Calculated properties

Compound & Space group & System & Method & Longest Ir–neighbour distance in the first coordination sphere [Å] & (001) out-of-plane strain [%] \\
\hline
Ir2Ni6GeSi7 & Pm, No. 6 & +1% isotropic strain within the (001) plane & DFT-r2SCAN & 2.881 & -1.018 \\